Calculated properties

oxidation in aqueous solution of the Si-Si bond in Si(OH)F-Si on an edge of a ten-silicon-atom cage capped with H, mimicking a (100) face, by CH3C(O)OOH together with HF, 3 further explicit waters, etchant at 1 mol/L, its parts already together, multistep oxidation by r²SCAN-D4/SMD//B3LYP-D4 (remark: this method missed its lab check) -> ΔG‡ at 25 °C (maximum rise in G from the reactants or any prior minimum) 36.6 kJ/mol, log10 k (Eyring, per bond, k in s⁻¹, 25 °C, 1 M preassociated etchant) 6.4
cleavage of the Si–N bond of the silicon nitride cluster model SiF3-NHSi(OH)3 by H3PO4 in aqueous solution, 3 further explicit waters, etchant at 1 mol/L, an alternative to the lowest path found, associative path by PBE0-D3(BJ)/SMD//B3LYP-D4 (remark: this method missed its lab check; rough, as a constrained structure stands in for a saddle; the vibrations don't confirm a saddle; ωB97M-V's Si-N barriers are far below those from measured etch rates) -> ΔG‡ at 25 °C (maximum rise in G from the reactants or any prior minimum) 35.5 kJ/mol
wet-etch step in which aqueous OH⁻ breaks the Zn-Se bond of the ZnSe cluster model Zn(OH)(H2O)2-SeH, 3 further explicit waters, etchant at 1 mol/L, hydrolysis by ωB97M-V/C-PCM//B3LYP-D4 (remark: this method missed its lab check; the metal has fewer neighbors than in many solids, so may react far more easily than its film; the metal may hold too few waters; ωB97M-V's barriers on metals are below measured ones) -> ΔG‡ at 25 °C (maximum rise in G from the reactants or any prior minimum) 41.1 kJ/mol, log₁₀(k_TST/s⁻¹) per bond (25 °C, [etchant] = 1 M) 5.6
splitting of Si(CH3)F2–OSiH3 (a cluster mimicking low-k organosilica) at the Si–O bond by HF2⁻ under aqueous conditions, 3 further explicit waters, etchant at 1 mol/L, associative path by DLPNO-CCSD(T)/CBS//B3LYP-D4 plus ωB97M-V/SMD solvation (remark: this method missed its lab check; the vibrations don't confirm a saddle) -> ΔG‡ at 25 °C (maximum rise in G from the reactants or any prior minimum) 53.5 kJ/mol, log₁₀(k_TST/s⁻¹) per bond (25 °C, [etchant] = 1 M) 3.4
combined attack of HF and H3O⁺ on a SiH2(OH)-GeH3 cluster representing SiGe with Si–Ge bond rupture in aqueous medium, 3 further explicit waters, etchant at 1 mol/L, its parts already together, associative path by PBE0-D3(BJ)/SMD//B3LYP-D4 (remark: this method missed its lab check; ωB97M-V's barriers for Ge and SiGe are far above those from measured etch rates) -> ΔG‡ at 25 °C (maximum rise in G from the reactants or any prior minimum) 89.6 kJ/mol, log10 k (Eyring, per bond, k in s⁻¹, 25 °C, 1 M preassociated etchant) -2.9
wet-etch step in which aqueous HF2⁻ breaks the Sn-O bond of the SnO2 cluster model Sn(OH)3-OSn(OH)3, 2 further explicit waters, etchant at 1 mol/L, an alternative to the lowest path found, a path on which the metal first binds the new group by PBE0-D3(BJ)/SMD//B3LYP-D4 (remark: this method missed its lab check; the metal has fewer neighbors than in many solids, so may react far more easily than its film; the metal may hold too few waters; ωB97M-V's barriers on metals are below measured ones; forms with a further bridge, which can be much lower, were left out) -> ΔG‡ at 25 °C (maximum rise in G from the reactants or any prior minimum) 51.6 kJ/mol
aqueous cleavage of the Si-O bond of Si-OH at a bridgehead of the cage Si(OSiH2O)3SiH (a cluster model of SiO2) by water (helped by H3PO4), 3 further explicit waters, etchant at 1 mol/L, an alternative to the lowest path found, associative path by r²SCAN-D4/SMD//B3LYP-D4 (remark: this method missed its lab check) -> ΔG‡ at 25 °C (maximum rise in G from the reactants or any prior minimum) 72.3 kJ/mol
the aqueous cleavage of the Sc-N bond of ScCl2(H2O)-NHSc(OH)2(H2O) (a cluster model of ScN) by HF with H3O⁺, 3 further explicit waters, etchant at 1 mol/L, its parts already together, a path on which the metal first binds the new group by LC-ωPBE-D3(BJ)/SMD//B3LYP-D4 (remark: this method missed its lab check; a structure keeps a stray imaginary mode; rough, as its top isn't a saddle; the metal has fewer neighbors than in many solids, so may react far more easily than its film; the metal may hold too few waters; ωB97M-V's barriers on metals are below measured ones; forms with a further bridge, which can be much lower, were left out) -> ΔG‡ at 25 °C (maximum rise in G from the reactants or any prior minimum) 72.1 kJ/mol, log10 k (Eyring, per bond, k in s⁻¹, 25 °C, 1 M preassociated etchant) 0.2